{"compound": "vacancy-compensated Ca-doped Hf0.5Zr0.5O2 in the antipolar Pbca structure, 6.25% Ca on cation sites, 3.12% V_O on O sites", "system": "epitaxially strained to the (111) plane of the polar phase at 0% biaxial strain, in its own lowest-energy orientation, single Hf15Zr15Ca2O62 SQS", "method": "HSE06 on r²SCAN+rVV10 geometries", "remark": "not checked against measurements", "HOMO energy relative to the polar Pca2_1 film, anion-aligned [eV]": -0.12, "conduction band minimum relative to that of the polar Pca21 film (aligned at the anions) [eV]": 0.08}
{"compound": "vacancy-compensated Al-doped HfO2 in the antipolar Pbca structure, 12.5% Al on cation sites, 3.12% V_O on O sites", "system": "epitaxially strained to the (111) plane of the polar phase at -2% biaxial strain, in its own lowest-energy orientation, single Hf28Al4O62 SQS", "method": "HSE06 on r²SCAN+rVV10 geometries", "remark": "not checked against measurements; a more distorted form of the stress-free polar phase is lower", "HOMO energy relative to the polar Pca2_1 film, anion-aligned [eV]": 0.04, "conduction band minimum relative to that of the polar Pca21 film (aligned at the anions) [eV]": 0.24}
{"compound": "P21/c HfO2 with 6.25% of the cations replaced by Sc, charge-balanced by O vacancies at 1.56% site concentration", "system": "epitaxially strained to the (001) plane of the polar phase at 0% biaxial strain, in its own lowest-energy orientation, single Hf30Sc2O63 SQS", "method": "HSE06 on r²SCAN+rVV10 geometries", "remark": "not checked against measurements", "HOMO energy relative to the polar Pca2_1 film, anion-aligned [eV]": -0.07, "conduction band minimum relative to that of the polar Pca21 film (aligned at the anions) [eV]": 0.14}
{"compound": "Hf0.5Zr0.5O2:Ti (Pca2₁, Ti on 12.5% of cation sites)", "system": "epitaxially strained to the (111) plane of the polar phase at -2% biaxial strain, in its own lowest-energy orientation, single Hf14Zr14Ti4O64 SQS", "method": "HSE06 on r²SCAN+rVV10 geometries", "remark": "not checked against measurements", "HOMO energy relative to the polar Pca2_1 film, anion-aligned [eV]": 0.00, "conduction band minimum relative to that of the polar Pca21 film (aligned at the anions) [eV]": 0.00}
{"compound": "HfO2 in the antipolar Pbca structure with a cation-site Ce doping level of 6.25%", "system": "epitaxially strained to the (001) plane of the polar phase at +1% biaxial strain, in its own lowest-energy orientation, single Hf30Ce2O64 SQS", "method": "HSE06 on r²SCAN+rVV10 geometries", "remark": "not checked against measurements", "HOMO energy relative to the polar Pca2_1 film, anion-aligned [eV]": -0.11, "conduction band minimum relative to that of the polar Pca21 film (aligned at the anions) [eV]": 0.06}
{"compound": "Hf0.5Zr0.5O2 in space group Pca2₁ (No. 29)", "system": "epitaxially strained to the (011) plane of the polar phase at +2% biaxial strain, in its own lowest-energy orientation, single Hf16Zr16O64 SQS", "method": "HSE06 on r²SCAN+rVV10 geometries", "remark": "not checked against measurements", "HOMO energy relative to the polar Pca2_1 film, anion-aligned [eV]": 0.00, "conduction band minimum relative to that of the polar Pca21 film (aligned at the anions) [eV]": 0.00}
{"compound": "tetragonal-phase HfO2 (P42/nmc) with substitutional nitrogen on 3.12% of the anion sublattice and 1.56% of oxygen sites left empty as compensating vacancies", "system": "clamping: polar-phase (001) plane at -2% biaxial strain, orientation: lowest in energy for this phase, cell: Hf32O61N2", "method": "HSE06 on r²SCAN+rVV10 geometries", "remark": "not checked against measurements; the tetragonal cell is distorted, and is tetragonal only on average", "HOMO energy relative to the polar Pca2_1 film, anion-aligned [eV]": 0.34, "conduction band minimum relative to that of the polar Pca21 film (aligned at the anions) [eV]": 0.65}
{"compound": "P21/c ZrO2 with 6.25% of the cations replaced by Ba, charge-balanced by O vacancies at 3.12% site concentration", "system": "epitaxially strained to the (001) plane of the polar phase at 0% biaxial strain, in its own lowest-energy orientation, single Zr30Ba2O62 SQS", "method": "HSE06 on r²SCAN+rVV10 geometries", "remark": "not checked against measurements", "HOMO energy relative to the polar Pca2_1 film, anion-aligned [eV]": -0.08, "conduction band minimum relative to that of the polar Pca21 film (aligned at the anions) [eV]": 0.03}